formula	system	theory	remark	result
clean (0001) surface of cobalt	Si atom (in Cl2Si; bonded to 2 Cl, and to 3 Co of the surface) of reacted SiHCl3 (split into Cl2Si (on Co), H (on Co) and Cl (on Co)), θ = 1.19 nm⁻²	r²SCAN ΔSCF on r²SCAN+rVV10 geometries	not checked against measurements; other products may be lower	shift in silicon 2p3/2 binding energy, after addition of the substrate's work function before adsorption, from that of silicon bonded to H and 3 Cl in SiHCl₃ vapour -4.17 eV; initial-state part of the Si 2p3/2 shift (relative to Si bonded to H and 3 Cl in gaseous SiHCl3, after adding the adsorbate-free surface's work function) -0.61 eV; final-state (screening) part of the Si 2p3/2 shift (relative to Si bonded to H and 3 Cl in gaseous SiHCl3, after adding the adsorbate-free surface's work function) -3.56 eV
Fd-3m Ge_(1−x)Sb_x with x = 0.463% (2.0×10²⁰ substitutional Sb atoms per cm³)	neutral dopants in a periodic supercell, undoped r2SCAN lattice parameters, without SOC, CBM taken at L	LAK on r²SCAN geometries	not checked against measurements; the sampled k-points may miss some valleys	EF − EC (undoped host with the same number of electrons in jellium) 0.194 eV
corundum (alumina)	H interstitial adjacent to a H interstitial (Hᵢ–Hᵢ), charge +1, spin 1/2, about C1 symmetry, nucleus: H with 1 H at 1.14 Å, part of the defect and with the most spin	HSE06	this charge is never the stable one	¹H isotropic hyperfine coupling constant 1186 MHz; ¹H anisotropic hyperfine constant b (A∥ = a + 2b) 9.80 MHz; spin density integrated over the atom's Voronoi cell 0.479 electrons; spin-up minus spin-down s occupation in the atom's PAW sphere 0.307 electrons; spin-up minus spin-down p occupation in the atom's PAW sphere 0.005 electrons
the gas-phase reaction NH2CH2CH2NH2 → CH2CH2NH2 + NH2	-	CCSD(T)//PBE0-D3(BJ)	not checked against measurements	ΔrH(298 K) 358.4 kJ/mol
interstitial hydrogen in amorphous indium zinc oxide (In:Zn = 1:2)	mean of the values at the individual sites	r²SCAN	a learned potential made the glass; not checked against measurements; the RPA puts such levels lower in energy; some of its traps are shallow in r2SCAN, and may ionise in a larger cell	(-1/+1) defect level below the bottom of the conduction band -1.12 eV; EC − ε(+1/-1) after any downhill hop in each charge state -1.12 eV; (+1/-1) transition level below the conduction band minimum (only hydride configurations counted for charge -1) -1.28 eV
Ru(dmpd)2 adsorbed on Ru(0001)	dmpd: 2,4-dimethylpentadienyl	r²SCAN+rVV10//rev-vdW-DF2	the same calculation in rev-vdW-DF2 missed its lab check on binding energies	harmonic Gibbs free energy of adsorption at 10 Pa and 200 °C -0.23 eV; harmonic Gibbs free energy of adsorption at 10 Pa and 300 °C 0.06 eV; harmonic Gibbs free energy of adsorption at 10 Pa and 400 °C 0.34 eV
a-Ga-Zn-O (cation ratio Ga:Zn = 1:2)	O atom (neighbours Zn at 1.97 Å (which has 4 O), Zn at 1.98 Å (4 O), Zn at 1.99 Å (5 O), Zn at 2.06 Å (4 O); 2.74 Å from the defect) at an O vacancy (charge +1; the missing O was bonded to 1 Ga and 2 Zn; nearest metals Zn at 1.4 Å, Ga at 1.8 Å, Zn at 3.0 Å, Zn at 3.3 Å and Ga at 3.4 Å)	r²SCAN	a learned potential made the glass; this form is never the stable one in HSE06	s-like net spin within the atom's PAW radius 0.005 electrons; on-site p spin magnetisation within the PAW radius 0.053 electrons
interstitial Sr atom in amorphous hydrogenated silicon nitride, a-SiN:H, containing 20 at.% H	charge state q = 0, lowest-energy site per supercell, averaged over supercells	PBEsol on r²SCAN geometries	not checked against measurements; the glass is a bond-switching model; the guest binds to a flaw of the glass in some cells	solution energy with respect to elemental bulk Sr -2.27 eV; formation energy with μ_Sr set to the energy of an isolated Sr atom -4.09 eV
the reaction SiF2N(CH3)2* → SiFN(CH3)2* + F* on Ni/Si-terminated NiSi(111)	-	harmonic transition-state theory on rev-vdW-DF2	this method missed its lab check on barriers; no saddle, as the path falls straight to the products	log10 of the forward rate constant in s⁻¹ at 200 °C 5.4; log10 of the forward rate constant in s⁻¹ at 300 °C 6.8; log10 of the forward rate constant in s⁻¹ at 400 °C 7.9
gas-phase dissociation MgCl(NEt2)⁺ → MgCl + NEt2⁺ (rearranged)	-	ωB97M-V//ωB97X-D3(BJ)	not checked against measurements	0 K dissociation energy 0.75 eV
trifluoroacetylacetone (enol) adsorbed on Si(100)-(2×1), with one Cl on each dimer atom	molecular adsorption, coverage 0.85 nm⁻²	r²SCAN+rVV10	-	Bader net charge on the adsorbed molecule or its fragments -0.01 e; VL shift upon adsorption -0.06 eV
a-In–Ga–Zn–O with cation ratio In:Ga:Zn = 2:3:1	O atom (bonded to 1 In and 3 Ga; 2.59 Å from the defect) at an O vacancy holding one H (charge +1; as H on metal; the missing O was bonded to 1 In and 2 Ga; nearest metals Ga at 1.8 Å, In at 2.2 Å, Ga at 2.9 Å, Ga at 3.4 Å and Ga at 3.6 Å)	HSE06 on r²SCAN geometries	such values missed their lab check; a learned potential made the glass; includes a lasting rearrangement of the glass	¹⁷O quadrupolar coupling constant C_Q 2.03 MHz
the reaction 2 NH* → NH2* + N* on N-terminated ε-TaN(10-11)	-	RPBE//rev-vdW-DF2	a much lower path may exist	activation barrier from reactants adsorbed at infinite separation 2.19 eV
Si₃N₄ on (001)-oriented Si	Si atom (bonded to 2 N at 1.75 to 1.80 Å and 2 Si at 2.31 to 2.47 Å; 1.2 Å into the Si from the interface) in a stack	HSE06 ΔSCF	atoms' shifts narrowly missed their lab check; one small model of the interface; the frozen core made Si's shifts 12% too large in test molecules	Si 2p BE shift (reference: mean Si⁰ peak position inside the Si layer) 1.43 eV
an adatom of Se on free-standing monolayer h-BN	-	HSE06	such values missed their lab check	(0/+1) defect level above the top of the valence band -0.08 eV; vacuum-referenced (+1/0) charge transition level -6.65 eV; (-1/0) defect level above the top of the valence band 3.73 eV; vacuum-referenced (0/-1) charge transition level -2.84 eV
Al(CH₃)Cl₂_ads on rhodium (211)	-	detailed balance with unit sticking on rev-vdW-DF2	this method missed its lab check on binding energies; some starts fell apart, so it may be short-lived	log10 of the desorption rate constant in s⁻¹ at 200 °C -11.3; log10 of the desorption rate constant in s⁻¹ at 300 °C -6.3; log10 of the desorption rate constant in s⁻¹ at 400 °C -2.8